Simulation summary

Task: estimate the PBEsol on HSE06 geometries result for Hg on Ti's site in rutile TiO2 in P42/mnm (charge -1, spin 1/2, about Ci symmetry, nucleus: Ti with 6 O at 1.91 to 1.99 Å, 3.56 Å from the atom with the most spin, mean of 2 alike) (remark: this charge is never the stable one).
Answer: ⁴⁷Ti isotropic hyperfine coupling constant 0.06 MHz, ⁴⁷Ti anisotropic hyperfine coupling b (A∥ = a + 2b) -0.32 MHz, ⁴⁷Ti quadrupolar coupling constant -12.2 MHz and site spin magnetisation (Voronoi-cell integration) 0.005 electrons

Task: estimate the DD-PBE0 on HSE06 geometries result for the point defect Cr_Ti in antiferrodistortive STO (charge 0, spin 1, about C1 symmetry, nucleus: Ti with 6 O at 1.87 to 2.06 Å, 3.86 Å from the atom with the most spin, mean of 2 alike) (remark: hardly checked against measurements for such a metal; some of the distortion may be the host's own).
Answer: ⁴⁷Ti isotropic hyperfine coupling constant 0.88 MHz and ⁴⁷Ti anisotropic hyperfine coupling b (A∥ = a + 2b) 0.03 MHz